First-principles data

rutile-structured TiO₂ with 1 strontium substituted for titanium and 1 missing oxygen atom per 16 formula units, T = 0 K, single domain, strain fixed at the zero-stress geometry, most favorable configuration found, SG Cm, ideal rutile cell axes, a ≤ b by DFT-PBEsol (remark: the same calculation in r2SCAN+rVV10 missed its lab check; the rutile cell is partly reconstructed; the rutile cell can't hold a distortion that may lower it; the cell is polar, so this may be a frozen ferroelectric's response; undoped rutile TiO2 comes out much too soft) => mean static permittivity 131, static permittivity along a 104, static permittivity along b 104, static permittivity along c 184
tetragonal (P42/nmc) HfO2 with Ti on 6.25% of the cation sites, stress-free, one quasi-random Hf30Ti2O64 cell by DFT (LDA) (remark: the same calculation in r2SCAN+rVV10 missed its lab check; the tetragonal cell is distorted, and is tetragonal only on average; the cell is held, and may deform if free) => mean static permittivity (at fixed strain) 49.9, lowest principal static permittivity (at fixed strain) 20.1, middle principal static permittivity (at fixed strain) 59.6, highest principal static permittivity (at fixed strain) 70.1
anatase-phase TiO₂ with 2 Ti replaced by Y and 2 O replaced by Cl in a cell of 8 formula units, minimum-energy configuration among those examined, no residual stress, sp. gr. P-1, anatase parent-cell axes (a ≤ b), monodomain at constant strain and 0 K by DFT-PBEsol (remark: the same calculation in r2SCAN+rVV10 missed its lab check; functionals give different forms of the anatase cell) => mean static permittivity 35.4, static permittivity along a 29.9, static permittivity along b 54.8, static permittivity along c 21.3
tetragonal (P42/nmc) phase of Hf₀.₅Zr₀.₅O₂ with cation-site Gd on 6.25% of cation sites and anion-site F on 3.12% of anion sites, cell and ions relaxed to zero stress, single Hf₁₅Zr₁₅Gd₂O₆₂F₂ SQS cell by DFT-r2SCAN (remark: the same calculation in r2SCAN+rVV10 missed its lab check; the tetragonal cell is distorted, and is tetragonal only on average) => mean static permittivity (at fixed strain) 38.0, lowest principal static permittivity (at fixed strain) 20.3, middle principal static permittivity (at fixed strain) 38.3, highest principal static permittivity (at fixed strain) 55.4
Sc,V-codoped polar orthorhombic ZrO₂ (Pca2₁) with 3.12% Sc and 3.12% V on the cation sites, cell and ions relaxed to zero stress, single Zr₃₀ScVO₆₄ SQS cell by r²SCAN+rVV10 => mean static permittivity (at fixed strain) 27.6, static permittivity along the long axis a (at fixed strain) 23.6, static permittivity along b (at fixed strain) 29.3, static permittivity along the polar axis c (at fixed strain) 29.8
niobium and nitrogen co-doped monoclinic HfO₂ (P21/c) with cation-site and anion-site dopant fractions of 6.25% and 3.12% respectively, cell and ions relaxed to zero stress, single Hf₃₀Nb₂O₆₂N₂ SQS cell by DFT-r2SCAN => mean static permittivity (at fixed strain) 18.7, lowest principal static permittivity (at fixed strain) 14.9, middle principal static permittivity (at fixed strain) 19.9, highest principal static permittivity (at fixed strain) 21.2
HfO₂:Sc (6.25 cat%) in the monoclinic P21/c phase with compensating V_O on 1.56% of sites, 0% biaxial strain relative to the polar phase's (111) plane, lowest-energy orientation for this phase, one Hf₃₀Sc₂O₆₃ SQS cell by DFT (LDA) (remark: not checked against measurements; the monoclinic phase is strongly distorted) => mean static permittivity (at fixed strain) 22.9, static permittivity normal to the film (at fixed strain, with its long axis at about 55° to the film's normal, its twofold axis at about 55° to the film's normal and the normal within its acute angle) 20.6, mean optical permittivity 4.94, lowest principal static permittivity (at fixed strain) 15.7, middle principal static permittivity (at fixed strain) 21.3, highest principal static permittivity (at fixed strain) 31.7
anatase TiO2 with 1 Hf for Ti in 8 formula units, (001) film at -2% biaxial strain, space group P-42m, the ideal anatase cell's axes a ≤ b, single domain at 0 K and fixed strain by DFT-PBEsol (remark: the same calculation in r2SCAN+rVV10 missed its lab check; its symmetry isn't settled) => mean static permittivity 37.7, static permittivity normal to the film 26.3, static permittivity along a 43.4, static permittivity along b 43.4, static permittivity along c 26.3